DFT results

| Formula | System | Theory | Remark | ⁶⁹Ga isotropic hyperfine coupling [MHz] | ⁶⁹Ga anisotropic hyperfine parameter b (A∥ = a + 2b) [MHz] |
|---|---|---|---|---|---|
| wurtzite GaN | Fe(Ga)–V(N), charge +2, spin 2, about Cs symmetry, nucleus: Ga with 4 N at 1.92 to 1.95 Å, 3.24 Å from the atom with the most spin | r2SCAN on HSE06 geometries | the isotropic part lacks core polarization; in a test radical the isotropic part was over 25% off the all-electron value | 16.2 | 1.48 |